DFT results

## KLiTa₂O₆ (space group C2)
SevenNet-0 (machine-learned potential) results
volume: 14.2 Å³/atom

## Mn2Fe2CoNi3 (space group P4mm), at 5 GPa
GGA-PBEsol results
volume: 10.2 Å³/atom

## SnGeSi₂O₈ (space group Cmm2)
rigid-ion Morse (force field) results
volume: 9.5 Å³/atom

## GeC (germanium carbide) (space group Cm)
GGA-PBEsol results
volume: 12.1 Å³/atom

## ordered CdS₀.₇₅Se₀.₂₅ (space group Pm)
PET-OMat-S (machine-learned potential) results
volume: 27.1 Å³/atom

## InGa₂AsSb₂ (space group P3m1)
DFT-LDA results
volume: 27.9 Å³/atom

## InGaSeS (space group P3m1), under 3 GPa
PBE+D3(BJ) results
volume: 23.5 Å³/atom

## In₄PN₃ (space group P4̄3m)
GGA-PBE results
volume: 18.6 Å³/atom